Computed values

When the tin tungsten oxide Sn₃WO₆ [No. 15] is calculated with HSE06, the electronic permittivity is 5.36, the refractive index is 2.31, the birefringence is 0.123, the reflectance below the gap is 0.157 and the electronic polarisability is 23.0 Å³ per formula unit.
When Ba3Fe2PtO9 [P63mc] is calculated with PBEsol+U, the electronic permittivity is 12.5, the ionic permittivity is 18.2, the refractive index is 3.54, the birefringence is 0.560, the reflectance below the gap is 0.313 and the electronic polarisability is 36.7 Å³ per formula unit.
When Li₄Be₃(PO₄)₃Cl [No. 218] is calculated with HSE06, the electronic permittivity is 2.38, the refractive index is 1.54, the birefringence is 0.000, the reflectance below the gap is 0.045 and the electronic polarisability is 19.3 Å³ per formula unit.
When the sodium lithium selenide NaLiSe [No. 62] is calculated with HSE06, the electronic permittivity is 4.16, the refractive index is 2.04, the birefringence is 0.013, the reflectance below the gap is 0.117 and the electronic polarisability is 7.16 Å³ per formula unit.
We ran r2SCAN and r2SCAN+rVV10 on TiS2 [P63/mmc] (remark: has imaginary modes) and found that its electronic permittivity is 14.3, its refractive index is 3.78, its birefringence is 1.848, its reflectance below the gap is 0.338, its electronic polarisability is 12.4 Å³ per formula unit and its highest polar longitudinal frequency is 396 cm-1. When TiS2 (P-3m1) is measured, the electronic permittivity is 13.7 (in the basal plane, infrared reflectivity) and the refractive index is 3.7.
We ran HSE06 on Sr₂Zn₂O₂TeSe [No. 156] and found that its electronic permittivity is 4.92, its refractive index is 2.22, its birefringence is 0.254, its reflectance below the gap is 0.143 and its electronic polarisability is 23.9 Å³ per formula unit.
We ran HSE06 on Cu₂MgSiS₄ [No. 121] and found that its electronic permittivity is 5.46, its refractive index is 2.34, its birefringence is 0.065, its reflectance below the gap is 0.161 and its electronic polarisability is 21.2 Å³ per formula unit.
We ran r2SCAN on NaSr₄B₃N₆ [No. 229] and found that its electronic permittivity is 3.81, its ionic permittivity is 8.27, its refractive index is 1.95, its birefringence is 0.000, its reflectance below the gap is 0.104 and its electronic polarisability is 24.7 Å³ per formula unit.
When the palladium titanium fluoride PdTiF₆ [No. 148] is calculated with HSE06, the electronic permittivity is 2.75, the refractive index is 1.66, the birefringence is 0.040, the reflectance below the gap is 0.061 and the electronic polarisability is 9.51 Å³ per formula unit.
When CdBeTe2 [P-4m2] is calculated with r2SCAN and r2SCAN+rVV10, the electronic permittivity is 7.31, the ionic permittivity is 2.59, the refractive index is 2.70, the birefringence is 0.066, the reflectance below the gap is 0.212 and the electronic polarisability is 18.2 Å³ per formula unit.
When NaVTeO5 [P21/c] is calculated with r2SCAN, the electronic permittivity is 3.89, the ionic permittivity is 8.73, the refractive index is 1.97, the birefringence is 0.204, the reflectance below the gap is 0.107 and the electronic polarisability is 13.0 Å³ per formula unit.
When double perovskite Sr₂NdBiO₆ is calculated with r2SCAN, the electronic permittivity is 4.26, the ionic permittivity is 16.0, the refractive index is 2.07, the birefringence is 0.025, the reflectance below the gap is 0.121 and the electronic polarisability is 19.4 Å³ per formula unit.
We ran r2SCAN on Cu2ZnSiSeS3 [Cm] and found that its electronic permittivity is 7.10, its ionic permittivity is 2.36, its refractive index is 2.67, its birefringence is 0.100, its reflectance below the gap is 0.206 and its electronic polarisability is 23.9 Å³ per formula unit.
When the strontium gallium selenide SrGa₂Se₄ [No. 66] is calculated with HSE06, the electronic permittivity is 5.66, the refractive index is 2.38, the birefringence is 0.289, the reflectance below the gap is 0.167 and the electronic polarisability is 27.0 Å³ per formula unit.
We ran HSE06 on the magnesium chromium tin selenide MgCr₂SnSe₆ [No. 146] and found that its electronic permittivity is 11.6, its refractive index is 3.41, its birefringence is 0.067, its reflectance below the gap is 0.299 and its electronic polarisability is 41.3 Å³ per formula unit.
When LiPdAlF6 [P-31c] is calculated with HSE06, the electronic permittivity is 2.34, the refractive index is 1.53, the birefringence is 0.010, the reflectance below the gap is 0.044 and the electronic polarisability is 7.22 Å³ per formula unit.